Computed values

[TM] tetragonal KAgF4 (potassium tetrafluoroargentate) (space group I4/mcm, tetragonal), v_Ag^0 defect, 24-atom supercell, elemental reference states (remark: doubtful: it includes the strain energy of another functional's geometry): defect formation enthalpy ΔHf = 5.97 eV
[HSE06 hybrid DFT] CaTaNO2 (space group I4/mcm), neutral N vacancy, 40-atom cell, from the pure elements (remark: doubtful: it includes the strain energy of another functional's geometry): defect formation enthalpy ΔHf = 3.38 eV
[SG4] hexagonal Ti3GeN2 (space group P6_3/mmc, hexagonal), v_Ti^0 defect (6-fold site), 48-atom supercell, elemental reference states (remark: doubtful: it includes the strain energy of another functional's geometry): defect formation enthalpy ΔHf = 4.06 eV
[rVV10] rhombohedral La2PbI2 (space group R-3m, rhombohedral), v_La^0 defect, 35-atom supercell, elemental reference states: defect formation enthalpy ΔHf = 3.62 eV
[DFT (PBEsol)] Sc2ZrS3 (space group P63/mmc), neutral Zr vacancy, 36-atom cell, from the pure elements: defect formation enthalpy ΔHf = 1.43 eV
[r2SCAN meta-GGA] tetragonal Ni9AlGe2 (space group P4/mmm, tetragonal), v_Al^0 defect, 48-atom supercell, elemental reference states: defect formation enthalpy ΔHf = 3.73 eV
[OFR2] hexagonal Ta2W2MoN5 (space group P-6m2, hexagonal), v_Mo^0 defect, 40-atom supercell, elemental reference states: defect formation enthalpy ΔHf = -1.40 eV
[rVV10] trigonal NbVI6 (space group P-31m, trigonal), Nb_I^0 defect, 24-atom supercell, elemental reference states: defect formation enthalpy ΔHf = 3.65 eV
[DFT (PBEsol)] monoclinic In2GaAl3Sb6 (space group Pm, monoclinic), O_i^0 defect, 24-atom supercell, elemental reference states: defect formation enthalpy ΔHf = -2.09 eV
[DFT (PBEsol)] triclinic Ga6Al2N3As5 (space group P1, triclinic), v_Ga^0 defect (site 4 of 6), 32-atom supercell, elemental reference states (remark: doubtful): defect formation enthalpy ΔHf = 1.53 eV
[BEEF-vdW] tetragonal Ta2Pt9Ni (space group P4/mmm, tetragonal), v_Pt^0 defect (site 3 of 4), 24-atom supercell, elemental reference states (remark: doubtful: it includes the strain energy of another functional's geometry): defect formation enthalpy ΔHf = 1.60 eV
[HSE06 hybrid DFT] monoclinic YPd4Ga8 (space group C2/m, monoclinic), v_Pd^0 defect, 26-atom supercell, elemental reference states (remark: doubtful: it includes the strain energy of another functional's geometry): defect formation enthalpy ΔHf = 1.66 eV
[PET-OMAD-S (machine-learned potential)] orthorhombic Ba3PtAs4 (space group Immm, orthorhombic), v_Ba^0 defect (8-fold site), 40-atom supercell, elemental reference states: defect formation enthalpy ΔHf = 3.45 eV
[optB88-vdW] tetragonal W2B (tungsten hemiboride) (space group I4/mcm, tetragonal), v_W^0 defect, supercell of 24 atoms, under tungsten-rich conditions (remark: doubtful: it includes the strain energy of another functional's geometry): defect formation enthalpy ΔHf = 2.30 eV
[SevenNet-0 (machine-learned potential)] trigonal HfSnSe2Te2 (space group P-3m1, trigonal), Sn_Hf^0 defect, 24-atom supercell, elemental reference states (remark: doubtful: it includes the strain energy of another functional's geometry): defect formation enthalpy ΔHf = 2.00 eV
[DFT (PBEsol)] SrCa4Ag2 (space group P21/m), neutral Sr vacancy, 28-atom cell, from the pure elements: defect formation enthalpy ΔHf = 1.42 eV